DFT results

We ran DFT (r2SCAN) on a tungsten monovacancy adjacent to a hydrogen interstitial defect in 2H-WSe$_2$ (space group P6$_3$/mmc) (2H polytype, at the measured lattice, charge +1, atom: Se with 2 W at 2.46 to 2.55 Å, 2.6 Å from the defect) (remark: the ground state's spin is unsure) and found that its Bader charge of Se (ground state) is -0.48 e and its change in the Bader charge of Se (from the perfect crystal) is 0.06 e.
We ran DFT (r2SCAN) on a selenium monovacancy adjacent to a hydrogen interstitial defect in sphalerite ZnSe (charge +1, atom: Se with 4 Zn at 2.37 to 2.49 Å, 4.0 Å from the defect) and found that its Bader charge of Se (ground state) is -0.79 e and its change in the Bader charge of Se (from the perfect crystal) is 0.01 e.